Calculated properties

Task: estimate the transition-state theory on optB88-vdW//r²SCAN+rVV10 result for the reaction Si-H* + SiMe3(NMe2) → Si-NMe2* + SiHMe3 (SiMe3(NMe2) = (dimethylamino)trimethylsilane) on (101)-oriented α-cristobalite SiO<sub>2</sub> with surface Si–H species at an areal density of 4.9 nm⁻² (supercell area 1.63 nm², p<sub>gas</sub> = 10 Pa) (remark: r2SCAN+rVV10 missed its lab check on sticking probabilities).
Answer: log10 of the net rate per site in s⁻¹, ignoring competing reactions (150 °C) -15.0, log10 of the net rate per site in s⁻¹, ignoring competing reactions (250 °C) -12.7, log10 of the net rate per site in s⁻¹, ignoring competing reactions (350 °C) -11.1 and log10 of the net rate per site in s⁻¹, ignoring competing reactions (450 °C) -9.9